First-principles data

1. Na3VSiO4(BO3) [P2_1/m]: r²SCAN+U EFG V_zz (V) 6.37 ×10²¹ V/m², quadrupole asymmetry parameter for vanadium 0.08, magnitude of C_Q(V) 8.01 MHz, highest V NQR frequency 1.72 MHz, EFG V_zz (Si) 1.55 ×10²¹ V/m², quadrupole asymmetry parameter for silicon 0.60